Calculated properties

Task: estimate the r²SCAN result for Zn incorporated on the Mg sublattice (Zn_Mg) (site 5 of 5) in hexagonal YMg₁₅ [P6̄m2, hexagonal] (1 of 30 replaced).
Answer: density of states within about 0.4 eV of the Fermi energy 0.443 states/eV per atom

Q: What does LDA give for neutral antisite Ca on the Cd sublattice (Ca_Cd) in orthorhombic CdPdCa [Pnma, orthorhombic] (simulation box of 24 atoms)?
A: The density of states within about 0.4 eV of the Fermi energy is 0.428 states/eV per atom.

Task: estimate the r²SCAN result for Al substituting for Ni (next to 4 Co, 4 Ir and 4 Ni) in MoIrCo3Ni3 [P-4m2] (1 in 12).
Answer: density of states within about 0.4 eV of the Fermi energy 0.953 states/eV per atom, DOS spin polarization near EF -10.32 % and largest on-site spin moment 1.626 μB

Task: estimate the BEEF-vdW result for YNi4Ga6 [P-6m2].
Answer: density of states within about 0.4 eV of the Fermi energy 0.387 states/eV per atom

Q: What does HSE06 give for neutral antisite Al on the Y sublattice (Al_Y) in tetragonal AlNi₄Y₂Si₃ [P4̄m2, tetragonal] (simulation box of 30 atoms)?
A: The density of states within about 0.4 eV of the Fermi energy is 0.411 states/eV per atom.

Task: estimate the r²SCAN result for Cu incorporated on the Ta sublattice (Cu_Ta) in rocksalt TaC (1 of 16 replaced).
Answer: density of states within about 0.4 eV of the Fermi energy 0.317 states/eV per atom

Q: What does r²SCAN-L give for Ge substituting for As (8-fold site) in La2Ir4InAs3 [P-4m2] (1 in 12)?
A: The density of states within about 0.4 eV of the Fermi energy is 0.523 states/eV per atom.

Task: estimate the OFR2 result for As substituting for S (site 3 of 4) in NbWS2Se2 [Cm] (1 in 8).
Answer: density of states within about 0.4 eV of the Fermi energy 0.473 states/eV per atom